Computed values

When the (101) surface of Hf5Ge4 [Pnma] is calculated with r2SCAN meta-GGA, the electron work function is 4.09 eV.

When N3 Re1 Sc1(132) [Cmcm, orthorhombic] is calculated with r2SCAN meta-GGA, the electron work function is 4.44 eV.

When Ir1 Mg1 Nb1 Os1(210) [F-43m, cubic] is calculated with r2SCAN meta-GGA, the electron work function is 3.91 eV.

When Al4 Fe3 Mn1(112) [I4/mmm, tetragonal] is calculated with r2SCAN meta-GGA, the electron work function is 4.40 eV.

When Ba3 N1 Te1(013) [Imma, orthorhombic] is calculated with r2SCAN meta-GGA, the electron work function is 2.66 eV.

When Ge1 Os5 Ti4(103) [P21/m, monoclinic] is calculated with r2SCAN meta-GGA, the electron work function is 4.75 eV.

When P1 Re2(100) [Pnma, orthorhombic] is calculated with r2SCAN meta-GGA, the electron work function is 5.13 eV.

When the (001) surface of IrS2 [P-1] is calculated with r2SCAN meta-GGA, the electron work function is 5.98 eV.

We ran r²SCAN+rVV10 on K1 O2 Th2(001) [I4/mmm, tetragonal] and found that its electron work function is 2.33 eV.

We ran r2SCAN meta-GGA on Mo2 N8 Re4 V3(0001) [P-6m2, hexagonal] and found that its electron work function is 7.25 eV.

When Ca1 Pd1 Sr1(201) [Pnma, orthorhombic] is calculated with r2SCAN meta-GGA, the electron work function is 2.66 eV.

When Cs1 Ge2 Pd1 Rb1(103) [Pmma, orthorhombic] is calculated with r²SCAN+rVV10, the electron work function is 2.14 eV.

When Co1 Ge2 Sm1(110) [Cmcm, orthorhombic] (non-spin-polarized) is calculated with r2SCAN meta-GGA, the electron work function is 3.34 eV.

We ran r2SCAN meta-GGA on Hf3 P6 Sc2(10-1) [C2/m, monoclinic] and found that its electron work function is 4.66 eV.

When Au2 Ga1 Mg1(11-20) [P63/mmc, hexagonal] is calculated with r2SCAN meta-GGA, the electron work function is 4.58 eV.

We ran r2SCAN meta-GGA on Au7 Hf2 Y1(112) [P4/mmm, tetragonal] and found that its electron work function is 4.00 eV.